Simulation summary

formula; symmetry; system; functional; remark; result
NbWV2O8; Cmm2, No. 35; ε_biax = +2.4% in the (100) plane; WC; -; net spin moment 0.24 μB/atom
SrPbTi2O6; I-42m; -; MACE-MPA-0 (machine-learned potential); without LO-TO splitting; highest optical phonon frequency at Γ 773 cm⁻¹